DFT results

TlMgYCl6 in #149
functional: r²SCAN+SOC
formation enthalpy: -2.15 eV/atom

RuCu2 in #164
functional: r2SCAN
formation enthalpy: 0.20 eV/atom

SrZrPt2Zn2 in #164
functional: LDA
formation enthalpy: -0.71 eV/atom

HfZr2O6 in #8
functional: MACE-MPA-0 (machine-learned potential)
formation enthalpy: -3.52 eV/atom

PbGeSTe in Cm
functional: r2SCAN
formation enthalpy: -0.31 eV/atom

LiIrSe2 in #164
functional: MACE-MPA-0 (machine-learned potential)
formation enthalpy: -0.61 eV/atom

Cs2MgH4 in #139
functional: r2SCAN
formation enthalpy: -0.33 eV/atom

WNbC2 in R3m
functional: PBEsol+SOC
remark: doubtful: it includes the strain energy of another functional's geometry
formation enthalpy: -0.24 eV/atom